| crystal | case | method | remark | result |
|---|---|---|---|---|
| Si0.5Ge0.5(100)-(2×1), with one H on each dimer atom | reaction Mo(CO)6 → Mo(CO)5* + CO, 1.22 nm² cell | r²SCAN+rVV10 | this method missed its lab check on barriers; one random arrangement of the alloy | barrier height measured from the adsorbed state 1.38 eV; transition-state energy relative to the separated reactants 0.95 eV |
| Si(100)-(2×1), with one Cl on each dimer atom | etch step (*Si)2(*SiCl)Si• + NF3(g) → (*Si)2(*SiCl)SiF + NF2(g) (the dangling bond taking F from NF3), 1.18 nm² cell | r²SCAN+rVV10 | this method missed its lab check on barriers; semilocal DFT tends to lower or remove radicals' barriers | barrier height ΔE‡ above the adsorbed pre-reaction complex 0.12 eV; transition-state energy relative to the separated reactants -0.06 eV; reverse barrier from the adsorbed products 3.28 eV; overall activation energy (maximum energy rise from any state to any later state, desorption included) 0.15 eV |
| α-cristobalite SiO2(101) with 4.9 single silanols per nm² | reaction O-SiMe3* + AlCl3 → O-AlCl2* + SiMe3Cl (inhibitor's displacement; following O-H* + SiMe3(NMe2) → O-SiMe3* + HNMe2; the grafted Si is bonded to one O of the surface), 1.63 nm² cell | RPBE//r²SCAN+rVV10 | not checked against measurements; a higher saddle may lie on the way; other bonds change too | ΔE‡ (from the adsorbed state) 1.22 eV; transition-state energy relative to the separated reactants 0.61 eV; reverse barrier from the adsorbed products 0.97 eV; overall activation energy, largest rise from any state to a later one, with desorption included 1.28 eV |
| a-Si3N4 with an areal density of 4.3 per nm² for NH2 and 4.3 per nm² for NH | reaction N-H* + MoCl5 → N-MoCl4* + HCl at a full inhibitor layer of pivalic acid (bound by tBuCOOH + NH2* → C5H9O2* + NH3; 3.4 per nm²), 1.16 nm² supercell | HSE06-D3(BJ)//r²SCAN+rVV10 | not checked against measurements; from a constrained structure, not a true saddle; its edge-sharing tetrahedra may be unusually reactive; its electronic state is in doubt; one patch of a glass that a learned potential made; the slab has a lower form | barrier height measured from the adsorbed state 5.52 eV |
| amorphous Al2O3 with 7.2 OH per nm² | reaction O-H* + Si2H6 → O-SiH3* + SiH4, 1.11 nm² cell | rev-vdW-DF2//r²SCAN+rVV10 | r2SCAN+rVV10 missed its lab check on barriers; includes a surface proton's move; one patch of a glass that a learned potential made; other bonds change too; the slab has a lower form | barrier height measured from the adsorbed state 1.00 eV |